DFT results

With r2SCAN, we obtain for Ra4AmO5 (I4) a states at the Fermi level per eV per atom of its element (Ra 6d) of 0.027, a states at the Fermi level per eV per atom of its element (Am 6d) of 0.017, a states at the Fermi level per eV per atom of its element (Am 5f) of 1.22 and a states at the Fermi level per eV per atom of its element (O 2p) of 0.011.
With r²SCAN+rVV10, we obtain for monoclinic FrZn2Br5 (P21/m, No. 11) a nearest neighbours (Zn–Br) of 2.29 Å and a nearest neighbours (Fr–Br) of 3.71 Å.
Calculations on Nb4InC2O (P-6m2) with r2SCAN yield a colour CIELAB (L*) of 75, a colour CIELAB (a*) of 2, a colour CIELAB (b*) of 2 and a colour CIELAB (C*) of 3.
With r2SCAN, we obtain for tetragonal Fe3Al (P4/mmm, No. 123) a permittivity at 633 nm (ε1) of -0.44 and a permittivity at 633 nm (ε2) of 19.
Calculations on monoclinic YIn2SnSe4 (P2/m, No. 10) with r²SCAN+rVV10 yield an electrons per atom (filled shells, Sn 5p) of 1.7, an electrons per atom (filled shells, Se 4p) of 4.6 and a band centre from the Fermi level (filled shells, Se 4p) of -3.16 eV.
Calculations on rhombohedral CoTiF6 (R-3, No. 148) with r²SCAN+U yield an electron density of states mass of 34 m_e, an effective density of conduction states at 300 K of 4.9e+21 per cm³, a distance to the next conduction band of its spin of 0.00 eV, a hole mass of 37 m_e, a hole density of states mass of 28 m_e and an effective density of valence states at 300 K of 3.6e+21 per cm³.
With r²SCAN+rVV10, we obtain for rhombohedral SrLaAsSe (R3m, No. 160) an electron mass (in the ab plane) of 0.38 m_e and an electron mass (along c) of 0.36 m_e.
Calculations on rhombohedral Ca2Fe2Ni15 (R-3m, No. 166) with r2SCAN yield a net magnetic moment of 0.8 μB/atom.
With r2SCAN, we obtain for orthorhombic Pd8Cu2S (Immm, No. 71) an interband ε2 (0.5 eV) of 93, an interband ε2 (0.75 eV) of 77, an interband ε2 (1 eV) of 52, an interband ε2 (1.25 eV) of 37, an interband ε2 (1.5 eV) of 25 and an interband ε2 (2 eV) of 18.
Calculations on cubic TiFePtGa (F-43m, No. 216) with r2SCAN yield a volume of 14 Å³/atom.
With r²SCAN+U, we obtain for rhombohedral CoFe2(PO4)3 (R-3c, No. 167) a nearest neighbours (P–O) of 1.51 Å, a nearest neighbours (Fe–O) of 1.90 Å and a nearest neighbours (Co–O) of 2.06 Å.
With HSE06, we obtain for monoclinic RbNaNpCl5 (C2/c, No. 15) a calculated band gap of 3.7 eV.
Calculations on hexagonal ScZrPt4Ga2 (P-6m2, No. 187) with r2SCAN yield an absorption of a small sphere in water (400 to 700 nm) of 13 μm²/μm³ and an absorption of a small sphere in water (700 to 1350 nm) of 6.9 μm²/μm³.
With r²SCAN+U shifted to the HSE06 gap, we obtain for YCrTeO6 (P-31c) an onset of direct absorption at 1 per μm of 4.81 eV, a calculated onset above band gap of 0.29 eV, an onset of direct absorption at 10 per μm of 4.98 eV, a direct absorption at 589 nm of 0.00 per μm and an efficiency of an ideal solar cell 0.5 μm thick by direct absorption of 0.0 %.
Measurements on CuAl (body-centred orthorhombic) find a Young's modulus of 138 GPa. Measurements on CuAl (body-centered orthorhombic) find a density of 5.13 g/cm³. Calculations on orthorhombic CuAl (Pmmn, No. 59) with r2SCAN yield a shear modulus of 76.8 GPa, a Young's modulus of 192 GPa, a Poisson ratio of 0.25, a density of 5.70 g/cm³, a hydrostatic bulk modulus of 126 GPa and a universal anisotropy index of 0.09.
With r2SCAN, we obtain for tetragonal ZrTaAg (P4/nmm, No. 129) a plasma frequency of 4.69 eV, a rms Fermi velocity of 4.37 ×10⁵ m/s, a resistivity times mean free path of 10.2 ×10⁻¹⁶ Ω m², a lowest plasma frequency of 3.94 eV, a highest plasma frequency of 5.02 eV and a resistivity times mean free path along best axis of 8.66 ×10⁻¹⁶ Ω m².